## orthorhombic Ba2PdO3 (space group Immm)
r²SCAN results
DOS effective mass of electrons mde: 1.24 m_e
smallest principal value of the conduction-band effective mass tensor: 0.17 m_e
maximum directional electron effective mass: 6.50 m_e
energy separation to the next conduction band at the CBM: 2.41 eV
valence-band DOS effective mass: 4.08 m_e
minimum eigenvalue of the hole effective-mass tensor: 1.09 m_e